ordered Mg₀.₅Zn₀.₅Se [P4̄m2, no. 115] by PBEsol -> CBM effective mass 0.13 mₑ
ordered Sc₀.₇₅In₀.₂₅N [P2₁/m, no. 11], uniaxially strained by +0.75% along [100] by r²SCAN -> CBM effective mass 0.46 mₑ
ordered Ba₀.₅Sr₀.₅TiO₃ [P4/mmm, no. 123], uniaxially strained by +1% along [001] by PBEsol -> CBM effective mass 0.56 mₑ
ordered W₀.₅Mo₀.₅S₀.₂₅Se₁.₇₅ [Pm, no. 6], +4.5% (001) biaxial strain, out-of-plane dimension fixed by r²SCAN+rVV10 -> CBM effective mass 0.52 mₑ
rhombohedral LaAlO3 [R-3c] by LDA -> CBM effective mass 0.72 mₑ
willemite-II silicon nitride, (001) plane strained biaxially by +3% by GFN1-xTB (tight binding) -> CBM effective mass 0.72 mₑ; vs experiment: Si3N4 (amorphous): electron mass = 0.5 m_e (film, approximate value)
tin diselenide, nanosheet by optB88-vdW -> CBM effective mass 0.34 mₑ
SrCdS₂O₈ [Amm2, no. 38] by PBEsol -> CBM effective mass 0.52 mₑ
barium calcium tungstate [I4/m, no. 87], (110) plane strained biaxially by +1.2% by PBE (remark: doubtful) -> CBM effective mass 0.87 mₑ
Sn₂HfSiO₈ [P2, no. 3] by r²SCAN+rVV10 -> CBM effective mass 0.34 mₑ
rutile hafnium oxide, +1.6% (001) biaxial strain, out-of-plane dimension fixed by rSCAN -> CBM effective mass 0.76 mₑ
ordered Na₂MgSe₀.₅S₁.₅ [P1, no. 1] by r²SCAN -> CBM effective mass 0.31 mₑ
ordered In₀.₂₅Ga₀.₇₅Te [P3m1, no. 156] by LDA (remark: doubtful: the gap is so narrow that the bands may be inverted) -> CBM effective mass 0.06 mₑ
alpha-mercury sulfide, (0001) plane strained biaxially by -2% by r²SCAN -> CBM effective mass 0.52 mₑ; vs experiment: unstrained HgS (zinc blende, F-43m): electron mass = 0.05 m_e
AuAg₅Cl₆ [R3, no. 146] by PBE -> CBM effective mass 0.29 mₑ
ordered W₀.₅Mo₀.₅Se₁.₇₅Te₀.₂₅ [P3m1, no. 156], (0001) plane strained biaxially by -1.5% by GFN1-xTB (tight binding) -> CBM effective mass 0.73 mₑ
Mg4CuGaO6 [P2/m], at 4 GPa by PBEsol -> CBM effective mass 0.56 mₑ
ordered CdSe₀.₂₅Te₀.₇₅ [I4̄2m, no. 121], keeping the Hg₄SeTe₃ lattice by PBE+D3 -> CBM effective mass 0.05 mₑ
ordered CdTe₀.₂₅S₀.₇₅ [P4̄3m, no. 215], uniaxially strained by +1.6% along [111] by LDA -> CBM effective mass 0.07 mₑ
ordered AgBiSe₁.₅S₀.₅ [Imm2, no. 44] by LAK (remark: doubtful: the gap is so narrow that the bands may be inverted) -> CBM effective mass 0.19 mₑ
YGaO₃ [C2/m, no. 12] by PBEsol -> CBM effective mass 0.39 mₑ
La₂ScAlO₆ [R3̄, no. 148], uniaxially strained by +1% along [11̄00] by r²SCAN -> CBM effective mass 0.93 mₑ
CsAuSe [Cmcm, no. 63], (001) plane strained biaxially by +1.5% by r²SCAN -> CBM effective mass 0.38 mₑ
brannerite-type zinc metavanadate [C2/m, no. 12], uniaxially strained by -1.2% along [010] by PBEsol (remark: doubtful) -> CBM effective mass 1.48 mₑ
ordered InTe₀.₅Se₀.₅, nanosheet by SCAN -> CBM effective mass 0.45 mₑ
HfSnGe₂O₈ [I4̄, no. 82], uniaxially strained by -1.6% along [001] by PBEsol -> CBM effective mass 0.28 mₑ
PbFCl-type SrFBr, uniaxial [110] strain of -3%, laterally clamped by PBEsol -> CBM effective mass 0.32 mₑ
Y2ScInN4 [Pmmm], +2.25% shear strain between [100] and [010] by LDA -> CBM effective mass 0.20 mₑ
Cd3ZnS2Se2 [Pm], +1.5% uniaxial strain along [010] by PBE -> CBM effective mass 0.09 mₑ
ordered Cd₀.₅Zn₀.₅Sn₀.₅Ge₀.₅O₃ [R3, no. 146] by PBE -> CBM effective mass 0.18 mₑ
Mg2CdZnTe4 [Pm] by PBE -> CBM effective mass 0.13 mₑ
Mg2Zn2S3Se [Amm2], +2% biaxial strain in the (100) plane, other dimensions held by optB88-vdW -> CBM effective mass 0.18 mₑ